Computed values

compound  symmetry  system  theory  remark  result
the aqueous reaction H2O + SiF2(OH)(SiH3) → SiF2(OH)2 + SiH4  -  undissociated molecules at 1 mol/L in pure water, no explicit solvent  ωB97M-V/C-PCM//B3LYP-D4  checked against only a few measurements  Gibbs free energy change for the reaction at 25 °C -128.7 kJ/mol
Rh  Fm-3m  Ta on Rh's site next to a vacancy of Rh, in the lowest form on its migration path  RPBE  a rival form or path lies close; the same calculation in PBEsol missed its lab check  minimum principal component of the elastic dipole tensor (positive = expansive) -3.6 eV; second-largest principal component of the elastic dipole tensor (positive if the defect expands the lattice) -1.8 eV; largest principal value of the elastic dipole tensor (positive for lattice expansion) -1.6 eV
bimolecular gas-phase insertion step SiH2 + SiH(CH3)3 → CH3Si(CH3)2SiH3  -  -  ωB97X-D3(BJ)  -  length of the reacting Si–H bond in the first reactant 1.49 angstrom; Mayer bond order of the reacting Si-H bond in the first reactant 0.94; first reactant's Hirshfeld charge on silicon 0.36 e
wurtzite AlN with Sc on 16.7% of the cation sites  -  (0001) film at 0% biaxial strain, one quasi-random Al40Sc8N48 cell  r2SCAN meta-GGA  not checked against measurements  open-circuit longitudinal sound velocity along the c axis 9.89 km/s
appearance of S⁺ from gaseous VS2 under electron impact (co-products: VS + 2 e⁻)  -  -  PBE0-D3(BJ)//ωB97X-D3(BJ)  not checked against measurements  thermochemical threshold Eth(0 K) 14.23 eV
two-atom system of uncharged Ba and La in free space  -  lowest electronic state found, unrestricted calculation  scalar-relativistic Hartree-Fock  unlike r2SCAN's  Nα − Nβ at R = 0.7 Å 3; Nα − Nβ at R = 0.8 Å 5; Nα − Nβ at R = 1.8 Å 5; Nα − Nβ at R = 2.6 Å 3; Nα − Nβ at R = 2.8 Å 3
Cu (copper)  Fm-3m  (111) cleavage through a layer of interstitial B, B areal density 4.52 nm⁻², i.e. 1 per 4 in-plane primitive cells, uncharged cell, interlayer spacing 2.06 Å at the cut  PBEsol on rescaled r2SCAN geometries  not checked against measurements  change in relaxed cleavage energy per boron atom (energy of segregation from the crystal to the cleaved surface, negative means embrittlement) -0.24 eV; relative shift of the relaxed separation work from the pure-crystal value -5.4 %; Griffith work of fracture after relaxation (both fracture surfaces together) 3.11 J/m²
O vacancy in a-InGaZnO4  -  mean across sites, EF at CBM, reservoir ½O2  HISS  a learned potential made the glass; not checked against measurements  E^f (q = +2) 4.30 eV
HCHO on the Si(100)-(2×1):H surface, one H on every dimer atom  -  associative (non-dissociative) adsorption at 0.85 nm⁻²  rev-vdW-DF2//r2SCAN+rVV10  not checked against measurements; at best metastable, as a reacted form is lower in r2SCAN+rVV10  Ead (negative values indicate attraction to the surface) -0.23 eV
gas-phase dissociation MoO2Et → Mo(O)Et + O  -  -  PBE0-D3(BJ)//ωB97X-D3(BJ)  not checked against measurements  bond strength (BDE, 0 K) 6.59 eV
4H-SiC (P63mc) at a substitutional Al doping level of 7.6×10²⁰/cm³ (1.56% of Si lattice sites)  -  periodic array of neutral dopants, site beside 4 C (hexagonal), at the undoped r2SCAN lattice, site symmetry 3m  r2SCAN meta-GGA  not checked against measurements; another form is close in energy, and other methods may prefer it  average distance from Al to its nearest neighbors 1.975 angstrom; min. NN distance of Al 1.974 angstrom; length of the longest bond between aluminum and its nearest neighbours 1.975 angstrom; off-centre displacement of aluminum 0.01 angstrom; mean radius R1 of the replaced atom's first coordination shell in the dopant-free host 1.888 angstrom; average linear lattice strain if the cell were allowed to relax 0.088 %
reaction CBr3(g) + e⁻ → CBr2⁺(g) + Br(g) + 2e⁻  -  -  CCSD(T)//ωB97X-D3(BJ)  not checked against measurements  thermochemical threshold Eth(0 K) 11.06 eV
Br⁻ formation from gas-phase MgBr by electron attachment with loss of atomic Mg  -  -  r2SCAN-D4//ωB97X-D3(BJ)  not checked against measurements  thermochemical threshold Eth(0 K) -0.36 eV
gas-phase ion-pair formation e⁻ + NiF(acac) → Ni(acac)⁺ + F⁻ + e⁻  -  acac: acetylacetonato  PBE0-D3(BJ)//ωB97X-D3(BJ)  not checked against measurements  thermochemical threshold Eth(0 K) 8.51 eV
a-Ga-Zn-O (cation ratio Ga:Zn = 5:1)  -  O atom (of those within 4 Å) whose 1s level changes most at an O vacancy holding one H (charge +1)  HSE06 ΔSCF on r2SCAN geometries  not checked against measurements; a learned potential made the glass; without the cell's charged background, about 0.2 eV higher per unit of positive charge; some sites include a lasting rearrangement of the glass  O 1s core-level shift (CLS) averaged over 6 sites and referenced to the mean O binding energy in the defect-free film 0.02 eV; lowest O 1s core-level shift among 6 sites, relative to the mean O 1s binding energy of the defect-free film -0.82 eV; XPS binding-energy shift of O 1s from the oxygen average in the defect-free film (highest value among 6 sites) 1.12 eV
Hf0.5Zr0.5O2 (polar orthorhombic Pca2₁) doped with Mg on 3.12% of the cation sublattice and charge-balanced by vacancies on 1.56% of O sites  -  (111)-oriented film at +1% biaxial strain, single Zr16Hf15MgO63 special quasirandom structure  r2SCAN+rVV10  -  CN_eff(O) 3.4; mean bond length at O sites 2.140 angstrom